Calculations on Hf10Ge6N (P-31m) (no spin) with r2SCAN meta-GGA yield a ΔEf of -0.33 eV/atom. Calculations on Bi2Mn(TeO6)(SeO4)2 (#163) with r²SCAN+rVV10 yield a ΔEf of -1.15 eV/atom. Calculations on LiZr4Zn7 (P2/m) with r2SCAN meta-GGA yield a ΔEf of -0.31 eV/atom. Calculations on CsPt2Ge2 (I4/mmm) with r2SCAN meta-GGA yield a ΔEf of -0.50 eV/atom. With r²SCAN+D4, we obtain for Li3Bi(C6H4O3N)4·4H2O (P1) a ΔEf of -0.50 eV/atom. Calculations on AlGeTe (#166) with r²SCAN+D4 yield a ΔEf of -0.33 eV/atom. Calculations on AcSn3 (Pm-3m) with r2SCAN meta-GGA yield a ΔEf of -0.49 eV/atom. With r2SCAN meta-GGA, we obtain for Ta14HgGa3SnC10 (#156) a ΔEf of -0.59 eV/atom.